First-principles data

Compound, Space group, Functional, Result
Sc5GeS4, I4/m, "phonons alone in r2SCAN, at 300 K", "mean free path of electrons at 300 K in r2SCAN, with any correction for spin-orbit coupling 5.7 nm; phonon-limited resistivity at 300 K 24.47 μΩ cm"
BaIn₂, Imma, "phonons alone in r2SCAN, at 300 K", "mean free path of electrons at 300 K in r2SCAN, with any correction for spin-orbit coupling 14.4 nm; phonon-limited resistivity at 300 K in r2SCAN, with any correction for spin-orbit coupling 44.89 μΩ cm"
DyNi₄P₂, P4₂/mnm, "phonons alone in r2SCAN, at 300 K", "mean free path of electrons at 300 K in r2SCAN, with any correction for spin-orbit coupling 3.7 nm; phonon-limited resistivity at 300 K 49.05 μΩ cm"
Hf₂N₄Sc₃, C2/m, "the Boltzmann equation for a metal (on r2SCAN's electron-phonon coupling, with PBEsol's spin-orbit correction)", "mean free path of electrons at 300 K in r2SCAN, with any correction for spin-orbit coupling 5.1 nm; phonon-limited resistivity at 300 K 54.61 μΩ cm; resistivity at 300 K of a square wire 8 nm wide in r2SCAN, with any correction for spin-orbit coupling 68.4 μΩ cm; Drude lifetime of the electrons at 300 K in r2SCAN, with any correction for spin-orbit coupling 10.7 fs; ratio of the highest to the lowest resistivity by direction in r2SCAN, with any correction for spin-orbit coupling 1.49; phonon-limited resistivity at 300 K along the best direction in r2SCAN, with any correction for spin-orbit coupling 46.08 μΩ cm"
GaN₂Sc₃, P6₃/mmc, "phonons alone in r2SCAN, at 300 K", "mean free path of electrons at 300 K in r2SCAN, with any correction for spin-orbit coupling 4.9 nm; phonon-limited resistivity at 300 K in r2SCAN, with any correction for spin-orbit coupling 49.10 μΩ cm"
Ca3ScPd4, P4/mmm, "phonons alone in r2SCAN, at 300 K", "mean free path of electrons at 300 K in r2SCAN, with any correction for spin-orbit coupling 15.6 nm; phonon-limited resistivity at 300 K in r2SCAN, with any correction for spin-orbit coupling 10.69 μΩ cm"
Ba₂GeIn₇, P-4m2, "phonons alone in r2SCAN, at 300 K", "mean free path of electrons at 300 K in r2SCAN, with any correction for spin-orbit coupling 8.6 nm; phonon-limited resistivity at 300 K 32.19 μΩ cm"
Al₃CTi₃, Fd-3m, "phonons alone in r2SCAN, at 300 K", "mean free path of electrons at 300 K in r2SCAN, with any correction for spin-orbit coupling 2.1 nm; phonon-limited resistivity at 300 K in r2SCAN, with any correction for spin-orbit coupling 116.62 μΩ cm"
N₂OTi₆, P-31m, "phonons alone in r2SCAN, at 300 K", "mean free path of electrons at 300 K in r2SCAN, with any correction for spin-orbit coupling 3.9 nm; phonon-limited resistivity at 300 K 50.19 μΩ cm"
Th3Pd2Al7, R-3m, "the Boltzmann equation for a metal (on r2SCAN's electron-phonon coupling, with PBEsol's spin-orbit correction)", "mean free path of electrons at 300 K in r2SCAN, with any correction for spin-orbit coupling 5.0 nm; phonon-limited resistivity at 300 K 72.11 μΩ cm; resistivity at 300 K of a square wire 8 nm wide in r2SCAN, with any correction for spin-orbit coupling 99.3 μΩ cm; Drude lifetime of the electrons at 300 K in r2SCAN, with any correction for spin-orbit coupling 12.3 fs; ratio of the highest to the lowest resistivity by direction in r2SCAN, with any correction for spin-orbit coupling 1.48; phonon-limited resistivity at 300 K along the best direction in r2SCAN, with any correction for spin-orbit coupling 64.34 μΩ cm"
C₂Hf₃S, P6₃/mmc, "the Boltzmann equation for a metal (on r2SCAN's electron-phonon coupling, with PBEsol's spin-orbit correction)", "mean free path of electrons at 300 K in r2SCAN, with any correction for spin-orbit coupling 15.9 nm; phonon-limited resistivity at 300 K 21.33 μΩ cm; resistivity at 300 K of a square wire 8 nm wide in r2SCAN, with any correction for spin-orbit coupling 43.4 μΩ cm; Drude lifetime of the electrons at 300 K in r2SCAN, with any correction for spin-orbit coupling 25.2 fs; ratio of the highest to the lowest resistivity by direction in r2SCAN, with any correction for spin-orbit coupling 2.06; phonon-limited resistivity at 300 K along the best direction in r2SCAN, with any correction for spin-orbit coupling 17.66 μΩ cm"
B₂CErRh₂, I4/mmm, "phonons alone in r2SCAN, at 300 K", "mean free path of electrons at 300 K in r2SCAN, with any correction for spin-orbit coupling 7.6 nm; phonon-limited resistivity at 300 K 19.41 μΩ cm"
Al₅HfTi₂, I4/mmm, "the Boltzmann equation for a metal (on r2SCAN's electron-phonon coupling, with PBEsol's spin-orbit correction)", "mean free path of electrons at 300 K in r2SCAN, with any correction for spin-orbit coupling 8.1 nm; phonon-limited resistivity at 300 K in r2SCAN, with any correction for spin-orbit coupling 21.10 μΩ cm; resistivity at 300 K of a square wire 8 nm wide in r2SCAN, with any correction for spin-orbit coupling 36.0 μΩ cm; Drude lifetime of the electrons at 300 K in r2SCAN, with any correction for spin-orbit coupling 15.0 fs; ratio of the highest to the lowest resistivity by direction 1.77; phonon-limited resistivity at 300 K along the best direction 18.04 μΩ cm"
CGaTa₂ MAX phase, -, "the Boltzmann equation for a metal (on r2SCAN's electron-phonon coupling, with PBEsol's spin-orbit correction)", "mean free path of electrons at 300 K in r2SCAN, with any correction for spin-orbit coupling 6.8 nm; phonon-limited resistivity at 300 K 21.96 μΩ cm; resistivity at 300 K of a square wire 8 nm wide in r2SCAN, with any correction for spin-orbit coupling 25.7 μΩ cm; Drude lifetime of the electrons at 300 K in r2SCAN, with any correction for spin-orbit coupling 9.4 fs; ratio of the highest to the lowest resistivity by direction in r2SCAN, with any correction for spin-orbit coupling 4.40; phonon-limited resistivity at 300 K along the best direction in r2SCAN, with any correction for spin-orbit coupling 16.31 μΩ cm"
Ni₂ScSn₂Ti, R3m, "the Boltzmann equation for a metal (on r2SCAN's electron-phonon coupling, with PBEsol's spin-orbit correction)", "mean free path of electrons at 300 K in r2SCAN, with any correction for spin-orbit coupling 5.3 nm; phonon-limited resistivity at 300 K 50.38 μΩ cm; resistivity at 300 K of a square wire 8 nm wide in r2SCAN, with any correction for spin-orbit coupling 64.5 μΩ cm; Drude lifetime of the electrons at 300 K in r2SCAN, with any correction for spin-orbit coupling 14.9 fs; ratio of the highest to the lowest resistivity by direction in r2SCAN, with any correction for spin-orbit coupling 1.61; phonon-limited resistivity at 300 K along the best direction in r2SCAN, with any correction for spin-orbit coupling 44.02 μΩ cm"
HfSc, P-6m2, "the Boltzmann equation for a metal (on r2SCAN's electron-phonon coupling, with PBEsol's spin-orbit correction)", "mean free path of electrons at 300 K in r2SCAN, with any correction for spin-orbit coupling 2.3 nm; phonon-limited resistivity at 300 K in r2SCAN, with any correction for spin-orbit coupling 57.36 μΩ cm; resistivity at 300 K of a square wire 8 nm wide in r2SCAN, with any correction for spin-orbit coupling 50.3 μΩ cm; Drude lifetime of the electrons at 300 K in r2SCAN, with any correction for spin-orbit coupling 6.5 fs; ratio of the highest to the lowest resistivity by direction in r2SCAN, with any correction for spin-orbit coupling 1.68; phonon-limited resistivity at 300 K along the best direction in r2SCAN, with any correction for spin-orbit coupling 41.90 μΩ cm"
Pt₆YZr, P4/mmm, "the Boltzmann equation for a metal (on r2SCAN's electron-phonon coupling, with PBEsol's spin-orbit correction)", "mean free path of electrons at 300 K in r2SCAN, with any correction for spin-orbit coupling 16.5 nm; phonon-limited resistivity at 300 K in r2SCAN, with any correction for spin-orbit coupling 17.07 μΩ cm; resistivity at 300 K of a square wire 8 nm wide in r2SCAN, with any correction for spin-orbit coupling 32.4 μΩ cm; Drude lifetime of the electrons at 300 K in r2SCAN, with any correction for spin-orbit coupling 23.3 fs; ratio of the highest to the lowest resistivity by direction in r2SCAN, with any correction for spin-orbit coupling 1.13; phonon-limited resistivity at 300 K along the best direction in r2SCAN, with any correction for spin-orbit coupling 16.43 μΩ cm"
Ge₆Ir₇Y₄, Im-3m, "the Boltzmann equation for a metal (on r2SCAN's electron-phonon coupling, with PBEsol's spin-orbit correction)", "mean free path of electrons at 300 K in r2SCAN, with any correction for spin-orbit coupling 6.7 nm; phonon-limited resistivity at 300 K 50.46 μΩ cm; resistivity at 300 K of a square wire 8 nm wide in r2SCAN, with any correction for spin-orbit coupling 77.2 μΩ cm; Drude lifetime of the electrons at 300 K in r2SCAN, with any correction for spin-orbit coupling 16.6 fs; ratio of the highest to the lowest resistivity by direction in r2SCAN, with any correction for spin-orbit coupling 1.00; phonon-limited resistivity at 300 K along the best direction in r2SCAN, with any correction for spin-orbit coupling 50.46 μΩ cm"
InN₃Sc₄, P6₃/mmc, "phonons alone in r2SCAN, at 300 K", "mean free path of electrons at 300 K in r2SCAN, with any correction for spin-orbit coupling 13.8 nm; phonon-limited resistivity at 300 K 15.65 μΩ cm"
Ag₅Mg₆Tl, Cmmm, "the Boltzmann equation for a metal (on r2SCAN's electron-phonon coupling, with PBEsol's spin-orbit correction)", "mean free path of electrons at 300 K in r2SCAN, with any correction for spin-orbit coupling 16.8 nm; phonon-limited resistivity at 300 K in r2SCAN, with any correction for spin-orbit coupling 8.07 μΩ cm; resistivity at 300 K of a square wire 8 nm wide in r2SCAN, with any correction for spin-orbit coupling 18.2 μΩ cm; Drude lifetime of the electrons at 300 K 14.3 fs; ratio of the highest to the lowest resistivity by direction in r2SCAN, with any correction for spin-orbit coupling 1.35; phonon-limited resistivity at 300 K along the best direction in r2SCAN, with any correction for spin-orbit coupling 6.99 μΩ cm"
L12 TiIr3, Pm-3m, "the Boltzmann equation for a metal (on r2SCAN's electron-phonon coupling, with PBEsol's spin-orbit correction)", "mean free path of electrons at 300 K in r2SCAN, with any correction for spin-orbit coupling 7.2 nm; phonon-limited resistivity at 300 K in r2SCAN, with any correction for spin-orbit coupling 14.54 μΩ cm; resistivity at 300 K of a square wire 8 nm wide in r2SCAN, with any correction for spin-orbit coupling 25.8 μΩ cm; Drude lifetime of the electrons at 300 K in r2SCAN, with any correction for spin-orbit coupling 11.0 fs; ratio of the highest to the lowest resistivity by direction in r2SCAN, with any correction for spin-orbit coupling 1.00; phonon-limited resistivity at 300 K along the best direction in r2SCAN, with any correction for spin-orbit coupling 14.54 μΩ cm"
Ge₂Lu, Cmcm, "the Boltzmann equation for a metal (on r2SCAN's electron-phonon coupling, with PBEsol's spin-orbit correction)", "mean free path of electrons at 300 K in r2SCAN, with any correction for spin-orbit coupling 5.6 nm; phonon-limited resistivity at 300 K 24.06 μΩ cm; resistivity at 300 K of a square wire 8 nm wide in r2SCAN, with any correction for spin-orbit coupling 27.1 μΩ cm; Drude lifetime of the electrons at 300 K in r2SCAN, with any correction for spin-orbit coupling 6.2 fs; ratio of the highest to the lowest resistivity by direction in r2SCAN, with any correction for spin-orbit coupling 2.82; phonon-limited resistivity at 300 K along the best direction in r2SCAN, with any correction for spin-orbit coupling 16.84 μΩ cm"
MnP-type RhSb, -, "the Boltzmann equation for a metal (on r2SCAN's electron-phonon coupling, with PBEsol's spin-orbit correction)", "mean free path of electrons at 300 K in r2SCAN, with any correction for spin-orbit coupling 7.4 nm; phonon-limited resistivity at 300 K in r2SCAN, with any correction for spin-orbit coupling 34.80 μΩ cm; resistivity at 300 K of a square wire 8 nm wide in r2SCAN, with any correction for spin-orbit coupling 51.5 μΩ cm; Drude lifetime of the electrons at 300 K in r2SCAN, with any correction for spin-orbit coupling 11.9 fs; ratio of the highest to the lowest resistivity by direction in r2SCAN, with any correction for spin-orbit coupling 1.52; phonon-limited resistivity at 300 K along the best direction in r2SCAN, with any correction for spin-orbit coupling 28.89 μΩ cm"
Ag₃Al₄, R-3m, "phonons alone in r2SCAN, at 300 K", "mean free path of electrons at 300 K in r2SCAN, with any correction for spin-orbit coupling 16.9 nm; phonon-limited resistivity at 300 K in r2SCAN, with any correction for spin-orbit coupling 6.83 μΩ cm"